Simulation summary

Within PBEsol, a (010) film of TiNiCu2 (about 8 Å thick (on the ordered crystal's own axes), with Ag for the outermost Cu) is found to have a work function of 4.36 eV. The (100) face of As1 Ba4 Br5 in Immm (film 9.7 angstroms in thickness) was studied in HSE06, where its VBM depth below vacuum equals 3.51 eV.